Calculated properties

Calculations on an isolated Na adatom on Cu(111) with r2SCAN+rVV10 yield a d_min(adatom–Cu) at the lowest-energy adsorption site of 2.85 Å, a z_ad − z_top(clean) at the lowest-energy site of 2.44 Å, a Bader charge at the preferred adsorption site of 0.83 e, an abs(m_s) of the adatom from Hirshfeld partitioning, lowest-energy adsorption site of 0.00 μB and a relative energy of the hcp site with respect to the fcc site of 0.001 eV.